Calculated properties

With DFT-HSE06, we obtain for the Ag interstitial (Ag_i) in ordered AlSb0.125As0.875 in F-43m, #216 (ordered alloy) a shortest Ag–Al bond length, q = +1 of 2.64 Å.